Computed values

formula	case	method	remark	result
otherwise Cl-covered Si(001) with a (2×1) reconstruction	reaction H* + H* → H2(g) (recombinative desorption) at the two atoms of one dimer (Si-H and Ge-H), periodic surface cell, 2.36 nm²	rev-vdW-DF2//r2SCAN+rVV10	r2SCAN+rVV10 missed its lab check on barriers; a higher saddle may lie on the way; other bonds change too; the surface rearranged as it relaxed	activation barrier 2.03 eV; Ea,rev (from adsorbed products) 0.60 eV
the gas-phase dissociation SiHMe(OEt)2⁺ → SiH(OEt)2⁺ + CH3	-	ωB97M-V//ωB97X-D3(BJ)	not checked against measurements	dissociation energy (T = 0 K) 0.76 eV